We ran HSE12s on Ti3NbMoGe3 (#99) and found that its density of electronic states g(E) within roughly 0.2 eV on either side of the Fermi level is 0.309 states/eV per atom, its DOS spin polarization near E_F is 13.08 % and its highest spin magnetic moment among all atomic sites is 0.897 μ_B.